formula & symmetry & case & theory & remark & result \\
\hline
rutile GeO2 & P42/mnm & Sb on Ge's site next to a vacancy of O, in its lowest form at each charge & DFT-r2SCAN & the pair may not be bound; not checked against measurements & P$_{min}$ (q = +3, E$_{F}$ at VBM), lowest principal value of the elastic dipole tensor P$_{ij}$ (P > 0 for expansion) 7.5 eV; intermediate principal value of the force dipole tensor (elastic dipole, positive for dilation of the crystal) in the +3 charge state, E$_{F}$ at the valence band top 22.5 eV; maximum principal elastic dipole, charge +3, E$_{F}$ − E$_{VBM}$ = 0 (positive for expansion) 23.6 eV \\
Si–Si bond cleavage in the silicon cluster model SiH$_{3}$-SiH$_{3}$ by NH$_{3}$ in water & - & 3 more waters included explicitly, 1 mol dm⁻³ etchant, proceeds directly with no adduct & r²SCAN-D4/SMD//B3LYP-D4 & this method missed its lab check & relative Gibbs free energy of INT1 vs. separated reactants (bond cleaved, new group bound to the central atom, 25 °C) 132.9 kJ/mol; ΔG of the second intermediate vs. separated reactants (bond broken, new group bound to the center, 25 °C) 111.9 kJ/mol; Gibbs free energy of TS3 (2 H transfers) relative to the separated reactants at 25 °C 100.5 kJ/mol \\